Computed values

We ran r²SCAN+rVV10 on BiNbO4 (space group Cmc21) and found that its m$_{h}$* (harmonic average over directions) is 1.532 m₀. When MnZrO3 (space group R3c) is calculated with DFT (PBEsol) (remark: doubtful), the m$_{h}$* (harmonic average over directions) is 7.167 m₀. When monoclinic aluminum gallium sulfide (AlGaS$_{2}$) (space group No. 8) is calculated with DFT-LDA, the m$_{h}$* (harmonic average over directions) is 0.601 m₀. When AlGaTe2 (space group Cm) (+1.5% biaxial strain in the (001) plane) is calculated with DFT-LDA, the m$_{h}$* (harmonic average over directions) is 0.229 m₀. When triclinic C$_{8}$H$_{20}$Cu$_{2}$I$_{2}$N$_{4}$S$_{4}$ (space group No. 2) is calculated with r²SCAN+D3(BJ) (remark: doubtful), the m$_{h}$* (harmonic average over directions) is 5.532 m₀. When tetragonal NaMnAsO$_{4}$ (space group No. 82) is calculated with MVS (remark: doubtful), the m$_{h}$* (harmonic average over directions) is 5.189 m₀. When CAsF5N2OSe2 (space group P21/c) is calculated with HSE06+D3 (remark: doubtful), the m$_{h}$* (harmonic average over directions) is 8.318 m₀. We ran DFT (PBEsol) on SrCu2O2 (space group I41/amd) (+0.75% uniaxial strain along [110]) and found that its m$_{h}$* (harmonic average over directions) is 0.690 m₀, its strain energy per atom is 0.112 meV per atom and its tension-positive uniaxial stress is 0.434 GPa.